First-principles data

CrB-type ZrNi, (010) slab, 4.9 Å film
functional: r2SCAN
work function Φ: 3.58 eV